Calculations on the gas-phase dissociation ZnF(acac) → Zn(acac) + F (acac: acetylacetonato) with ωB97M-V//ωB97X-D3(BJ) (remark: not checked against measurements) yield a bond dissociation energy (BDE) at 0 K of 5.33 eV.
Calculations on AlCpI2 adsorbed on Al/Ir-terminated IrAl(110) with rev-vdW-DF2 (remark: this method missed its lab check; some starts fell apart, so it may be short-lived) yield an adsorption energy E_ads (negative = bound) of -3.65 eV and a formation energy relative to Al(s), CH4(g), HI(g) and H2(g) of 0.23 eV.